r2SCAN molecular dynamics gives the recoil ejection of MoCl from the surface of clean Mo(100) + 7.6 Cl/nm² (whole-group outward normal kick of MoCl (shared ligands counted), surface bonds 9 Mo-Mo + 1 Mo-Cl + 1 Cl-Mo, Mo depth 2.03 Å below the highest atom, 0.79 nm² cell at 0 K) (remark: not checked against measurements) an estimated final outward KE of escaped MoCl following a recoil of 11 eV of 2.77 eV.